## La3Mn4Sn4(011) surface (Immm, #71)
RPBE results
RPBE adsorption energy of O: -1.18 eV
RPBE adsorption energy of N: 0.17 eV
ΔE_N* − ΔE_O* (RPBE): 1.35 eV

## CaMg3O4 (Cmmm)
r2SCAN results
total magnetic moment per atom: 0.00 μB per atom

## fcc La (Fm-3m), temperature: 300
PET-OMat, anharmonic (SCPH), on a structure that the potential relaxed and DFT didn't results
lowest static phonon frequency in the supercell at 300 K (SCPH, machine-learned potential): 24 1/cm
static frequency of the softest cell-doubling mode at 300 K (SCPH, machine-learned potential): 27 1/cm
anharmonicity score σ^A with quantum zero-point fluctuations at 300 K from SCPH using an MLIP: 0.25
vibrational free energy at 300 K from SCPH with a machine-learned potential: -99.2 meV atom⁻¹
minimum T with no imaginary phonon modes (SCPH + MLIP): 0.0 K
anharmonicity score at 300 K for classical nuclei from SCPH with an ML potential: 0.25

## Rb2Te2 (P-62m)
r2SCAN+rVV10 results
ΔE_f: -1.00 eV/atom

## GdNi9In2 (P4/mbm, #127)
r2SCAN results
shear modulus of elasticity: 69 GPa
elastic modulus: 180 GPa

## Pr3TmO6 (R-3)
the free ion's multiplets results
300 K effective moment of the f-block ion in the free-ion limit: 7.6 μ_B

## antifluorite Rb2Se (Fm-3m, #225)
r2SCAN+rVV10 results
D_calc: 3.27 g cm⁻³
cohesive energy of the solid: 2.72 eV/atom
measured: density 3.22 g/cm³ (cubic, 298 K), cohesive energy 2.78 eV per atom (heats of formation)

## GeTe2 (I-42d)
HSE06 results
HSE06 hole complexity factor: 0.9
m_h* in the lightest direction (HSE06): 0.28 m_0
maximum effective mass of holes over all directions with the HSE06 hybrid functional: 0.57 m_0
smallest HSE06-calculated vertical energy distance from the hole band to the next band near the VB edge: 0.22 eV
assured HSE06 complexity factor for holes: 0.9
assured hole density-of-states effective mass (HSE06): 0.40 m_0

## Pb3ZrTi2O9 (Pmm2, #25), Sb(Zr) center
the study of a defect (r2SCAN, along one configuration coordinate) results
FWHM of the defect emission band at 300 K: 0.51 eV
Huang–Rhys parameter S of the defect center: 7.4

## CaEu2Zn (P4/mmm, #123)
r2SCAN+rVV10 results
B_0: 23 GPa

## Zr6ZnTe2 (P-62m)
r2SCAN results
D_calc: 7.34 g cm⁻³
decomposition energy (negative if stable): -40 meV atom⁻¹
cohesive energy of the solid: 5.08 eV/atom
Fermi-level density of states: 0.41 per eV per atom

## HfSnO4 (Cmmm), gap: G0W0, wavelength: 589, thickness: 500
r2SCAN with independent particles and G0W0's gap, where absorption reaches 1 per μm results
remark: 0.64 eV above the gap
optical absorption edge taken at α = 1 μm⁻¹: 5.29 eV